First-principles data

Compound	Case	Method	Remark	BE(Zr 3d5/2) relative to E_vac of the surface prior to adsorption (single-line experimental calibration) [eV]
hydroxylated monoclinic ZrO2(-111), with 4.5 bridging OH per nm²	surface Zr atom (bonded to 6 O, and to O of the adsorbate; 1.6 Å below the adsorbate-free surface's top heavy atom) beside reacted BuPO3H2 (split into C4H10O3P (on Zr) and H (on O)), coverage 0.75 per nm²	PBEsol ΔSCF on r2SCAN+rVV10 geometries	its lab check passed, but had no case like this; its calibration, in a metal, may not carry over; other products may be lower; less sure for a transition metal in a compound	185.57